First-principles data

Crystal & Symmetry & System & Functional & Remark & Result \\
\hline
ZnO & - & Cu-H pair (Cu$_{Zn}$–H$_{i}$), charge +1, spin 1/2, about Cs symmetry, nucleus: Zn with 4 O at 1.96 to 1.98 Å, 3.37 Å from the atom with the most spin, mean of 2 alike & hybrid DFT (HSE06) & - & quadrupole coupling eQVzz/h of ⁶⁷Zn 5.75 MHz; field-gradient asymmetry η 0.38; net spin on the atom (in its Voronoi cell) 0.000 electrons; net d spin on the atom (in its PAW sphere) 0.001 electrons \\
ZnGaInO$_{4}$ & P2/m & Zn-Zn pair (Zn$_{Ga}$–Zn$_{Ga}$), Ga and Zn ordered in rows, charge +1, spin 3/2, about Cs symmetry, nucleus: Zn with 4 O at 1.95 to 2.00 Å, part of the defect, 2.52 Å from the atom with the most spin & PBEsol on HSE06 geometries & a mean over unlike nuclei or directions & quadrupole coupling eQVzz/h of ⁶⁷Zn 6.31 MHz; net spin on the atom (in its Voronoi cell) 0.031 electrons \\